DFT results

Task: estimate the r2SCAN+rVV10, with faces that a learned potential relaxed and DFT didn't result for In₄Se₃ (space group Pnnm).
Answer: E_form of a 5 nm particle from MLFF-relaxed slabs not re-relaxed in DFT -0.440 eV/atom

Task: estimate the r2SCAN, with faces that a learned potential relaxed and DFT didn't result for Sr₂RuO₄ (space group Pbam).
Answer: E_form of a 5 nm particle from MLFF-relaxed slabs not re-relaxed in DFT -2.155 eV/atom

Task: estimate the PBEsol, with faces that a learned potential relaxed and DFT didn't result for LiTl8YCu6F24 (space group Pm-3).
Answer: E_form of a 5 nm particle from MLFF-relaxed slabs not re-relaxed in DFT -1.863 eV/atom

Task: estimate the r2SCAN, with faces that a learned potential relaxed and DFT didn't result for KB4P5 (space group P2221).
Answer: E_form of a 5 nm particle from MLFF-relaxed slabs not re-relaxed in DFT -0.300 eV/atom

Task: estimate the r2SCAN+rVV10, with faces that a learned potential relaxed and DFT didn't result for Ta2W3Mo2As2 (space group I4/mmm).
Answer: E_form of a 5 nm particle from MLFF-relaxed slabs not re-relaxed in DFT 0.023 eV/atom

Task: estimate the r2SCAN, with faces that a learned potential relaxed and DFT didn't result for LiRe₂Al₅ (space group P4/mmm) (face: (0 0 1)).
Answer: E_form of a 5 nm particle from MLFF-relaxed slabs not re-relaxed in DFT 0.017 eV/atom

Q: What does PBEsol, with faces that a learned potential relaxed and DFT didn't give for Ba₂TiO₄ (space group P2₁/c)?
A: The E_form of a 5 nm particle from MLFF-relaxed slabs not re-relaxed in DFT is -2.979 eV/atom.

Task: estimate the r2SCAN+rVV10, with faces that a learned potential relaxed and DFT didn't result for Sr6Zn3Ga2Ge2Se16 (space group I213).
Answer: E_form of a 5 nm particle from MLFF-relaxed slabs not re-relaxed in DFT -1.219 eV/atom